Q: What does DFT-r2SCAN give for La3RhSe2 [Immm]?
A: The K0 is 66 GPa.